crystal & space group & theory & magnetization M [Bohr magnetons per atom] \\
\hline
Na$_{2}$MoSiF$_{6}$ & Fm$\bar{3}$m, cubic & hybrid DFT (HSE06) & 0.0 \\
Fr$_{3}$NiCl$_{5}$ & C2/m, monoclinic & r²SCAN+U & 0.0 \\
Gd4BiO4Br & Pmmn & r²SCAN+rVV10 & 0.0 \\
Cu$_{2}$P$_{2}$O$_{7}$ (copper pyrophosphate) & Imm2, orthorhombic & DFT (r2SCAN) & 0.0 \\
defect chalcopyrite CdIn2Se4 & I-4 & r²SCAN+rVV10 & 0.0 \\
RbAgCl4 & I4/mcm & r²SCAN+rVV10 & 0.0 \\
Ca3Ag2Zn2P4 & P-3m1 & r²SCAN+rVV10 & 0.0 \\
Ti$_{4}$CN$_{3}$ & Pm$\bar{3}$m, cubic & DFT (r2SCAN) & 0.0 \\